reaction TiF4(g) + 7/3 (CH3)2NNH2(g) → TiN(s) + 7/3 CH3NCH2(g) + 1/6 N2(g) + NH3(g) + 4 HF(g) by RPBE//rev-vdW-DF2 (remark: this method missed its lab check, putting depositions too far uphill) => electronic contribution to the reaction energy 2.34 eV, free energy of reaction, ΔG_r, at 200 °C and a partial pressure of 1 bar for each gas -0.88 eV, free energy of reaction, ΔG_r, at 300 °C and a partial pressure of 1 bar for each gas -1.47 eV, free energy of reaction, ΔG_r, at 400 °C and a partial pressure of 1 bar for each gas -2.07 eV
amorphous Ga-Zn oxide (Ga:Zn = 2:1), O atom (neighbours Ga at 1.87 Å (which has 4 O), Ga at 1.94 Å (4 O), Zn at 2.06 Å (3 O), Zn at 2.07 Å (5 O); 3.0 Å from the defect) at an O vacancy (charge 0; the missing O was bonded to 2 Ga and 1 Zn; nearest metals Zn at 1.3 Å, Ga at 1.6 Å, Ga at 2.8 Å, Ga at 3.2 Å and Ga at 3.5 Å) by HSE06 on r2SCAN geometries (remark: such values missed their lab check; a learned potential made the glass; includes a lasting rearrangement of the glass) => ¹⁷O quadrupole coupling constant (C_Q) -3.12 MHz, EFG asymmetry parameter η 0.35
the reaction ZrCp2Cl2* + AlCl3* → ZrCp2Cl* + AlCl4* on Al-terminated D023-ZrAl3(110) by RPBE//rev-vdW-DF2 (remark: this method puts whole depositions too far uphill) => reaction energy at infinite separation of the adsorbed species 0.28 eV
clean W(110), N atom (bonded to 2 C and Sn, and to W of the surface; one of 2 alike) of intact adsorbed Sn(NMe2)4, adsorbate coverage of 0.88 per nm² by PBEsol ΔSCF on r2SCAN+rVV10 geometries (remark: not checked against measurements; at best metastable, as a reacted form is lower) => work-function-corrected N 1s binding energy shift (adsorbate-free surface Φ added) from N bonded to 2 C and Sn in tetrakis(dimethylamido)tin(IV) vapour -0.36 eV
amorphous In-Ga oxide (In:Ga = 2:1), O atom (bonded to 3 In; 2.91 Å from the defect) at two interstitial H from a split H2 (charge 0; as one H on metal and a hydroxyl; the metals nearest to either H are In at 1.7 Å, Ga at 2.5 Å, In at 2.7 Å, In at 2.8 Å and In at 3.0 Å) by LAK on r2SCAN geometries (remark: such values missed their lab check; a learned potential made the glass) => ¹⁷O quadrupole coupling constant (C_Q) 4.76 MHz
Si0.5Ge0.5(100), with OH on each dimer's Si and H on its Ge, on alternate sides of the row, etch step (*GeH)(*Si)2Si(OH) + H2O(g) + H2O(g) → (*GeH)(*Si)Si(OH)2 + *SiH + H2O(g) (H2O breaking the Si-Si back bond, with a second H2O as the proton's relay), at the Si that starts bonded to O at 1.66, Si at 2.35, Si at 2.36 and Ge at 2.47 Å, whose 2.36 Å bond breaks, 1.22 nm² cell by r2SCAN+rVV10 (remark: one random arrangement of the alloy) => Si-O distance at the transition state (a bond that the reaction forms) 1.71 Å, O-H distance at the transition state (a bond that the reaction forms) 1.06 Å, Si-H distance at the transition state (a bond that the reaction forms) 1.95 Å, O···H distance in the TS, shorter of the two bonds that break 1.11 Å, O···H distance in the TS, longer of the two bonds that break 1.40 Å, scissile Si–Si bond length in the transition-state geometry 3.52 Å
clean Ir(111), ordered monolayer of the thiol C11H24OS (R-SH → RS* + ½ H2, R = 11-hydroxyundecyl), Γ = 4.49 molecules nm⁻², 2/cell by rev-vdW-DF2 (remark: this kind of calculation missed its lab check) => monolayer height, measured from the uncoated surface's highest atom to the molecules' highest atom with H omitted 13.7 Å
argutite (GeO2), platinum incorporated on the germanium sublattice, charge +1, spin 1/2, about D2h symmetry, nucleus: O with 2 Ge at 1.88 to 1.93 Å and 1 Pt at 1.95 Å, 1.95 Å from the atom with the most spin, mean of 4 alike by DFT-HSE06 => isotropic part of the ¹⁷O hyperfine tensor -5.50 MHz, axial component of the ¹⁷O hyperfine tensor, (A∥ − A_iso)/2 -9.31 MHz, e²qQ/h for ¹⁷O 8.74 MHz, EFG asymmetry parameter η 0.46, site spin magnetisation (Voronoi-cell integration) 0.049 electrons, spin-up minus spin-down s occupation in the atom's PAW sphere 0.001 electrons
AlSb (F-43m), Al recoil, primary knock-on atom with 4 bonds to antimony, 0 K simulation cell of 144 atoms, launched roughly 3° off [110] and 38° from head-on toward a bonded neighbor, launch line passing 0.2 Å from the aluminum atom 4.4 Å ahead by r2SCAN molecular dynamics (remark: not checked against measurements) => excess energy of the relaxed damaged cell over the undamaged cell following a recoil of 11.9 eV 2.57 eV, excess energy of the relaxed damaged cell over the undamaged cell following a recoil of 24.8 eV 4.79 eV
diamond (C), substitutional gallium dopant, charge +1, spin 1, about C3v symmetry, nucleus: C with 4 C at 1.49 to 1.56 Å, 1.49 Å from the atom with the most spin, mean of 3 alike by r2SCAN on HSE06 geometries (remark: probably depends on the cell's size; in a test radical the isotropic part was over 25% off the all-electron value) => carbon-13 contact hyperfine coupling -3.80 MHz, ¹³C anisotropic hyperfine parameter b (A∥ = a + 2b) 1.04 MHz
monoclinic HfO2 (P21/c), vacancy–strontium complex (V_O–Sr_Hf), O site surrounded by 3 Hf atoms averaging 2.08 Å away, m_tot(q = +1) = 1 μB, m_tot(q = 0) = 0 μB by DD-r2SCAN (remark: one charge is never the lowest (negative U)) => mass-weighted atomic displacement between the relaxed +1 and 0 charge states 3.08 amu^½ Å, largest single-atom relaxation between charge states +1 and 0 0.22 Å
the reaction CH3CH(CH3)CH3* → CH3C(CH3)CH3* + H* on Al/Ru-terminated RuAl(110) by harmonic transition-state theory on rev-vdW-DF2 (remark: this method missed its lab check on barriers) => decadic logarithm of the forward rate coefficient in s⁻¹ at 200 °C 4.4, decadic logarithm of the forward rate coefficient in s⁻¹ at 300 °C 5.8, decadic logarithm of the forward rate coefficient in s⁻¹ at 400 °C 6.8, log10(k_rev/s⁻¹) at 300 °C, per site at unit coverages 7.4, log10 of the reactive sticking coefficient at 300 °C -4.8
ordered Hf0.5Zr0.5O2 (Pc), hydrogen–tantalum complex (H_i–Ta_Hf), polar orthorhombic phase, Hf and Zr in alternate (001) planes, charge -2, atom: O with 2 Zr at 2.16 to 2.29 Å, 1 Hf at 2.23 Å and 1 Ta at 2.27 Å, 2.3 Å from the defect by HSE06 ΔSCF on r2SCAN geometries (remark: such values missed their lab check) => O 1s BE shift referenced to the same crystallographic site in the pristine host -0.63 eV, O 1s core-level binding energy shift relative to the average over O sites in the perfect crystal -0.40 eV
β-Ga2O3, tin–nitrogen complex (Sn_Ga–N_O), global-minimum configuration found for each charge state by DD-r2SCAN (remark: the pair may not be bound; not checked against measurements) => double donor level (+2/+1) above E_v 1.53 eV, pressure coefficient of the (+2/+1) transition level relative to the valence band maximum -10 meV/GPa, pressure coefficient of E_C − ε(+2/+1) 55 meV/GPa
RuOF4* dissociation to RuOF3* + F* on B/Ru(0001) with 23.6 B atoms/nm², cell cross-section 1.02 nm^2 by rev-vdW-DF2 (remark: this method missed its lab check on clean surfaces' barriers; the layer has a lower arrangement that the search missed; the search may have missed a lower arrangement of the layer; it binds differently on the clean surface) => TS energy shift, covered minus clean surface, gas-referenced -0.07 eV
amorphous In-Ga-Zn oxide (In:Ga:Zn = 1:2:1), O atom (bonded to 3 Ga and 1 Zn at 1.88 to 2.29 Å), defect-free, quenched sample 8 by HSE06 on r2SCAN geometries (remark: such values missed their lab check; a learned potential made the glass) => ¹⁷O quadrupole coupling constant (C_Q) 3.50 MHz